Computed values

[rev-vdW-DF2] AlH3(N(CH3)3) adsorbed on Cu(111): shortest bond from adsorbate Al to surface Cu = 2.51 Å, shortest bond from adsorbate H to surface Cu = 1.62 Å, Al-N bond length within the adsorbate = 2.10 Å, C-N bond length within the adsorbate = 1.48 Å, longest Al-H bond length within the adsorbate = 1.76 Å
[rev-vdW-DF2] Al(CH3CH(CH2)CH3) adsorbed on Al-terminated θ-CuAl2(001): shortest bond from adsorbate Al to surface Cu = 2.48 Å, shortest bond from adsorbate Al to surface Al = 2.67 Å, Al-C bond length within the adsorbate = 2.01 Å, longest C-C bond length within the adsorbate = 1.54 Å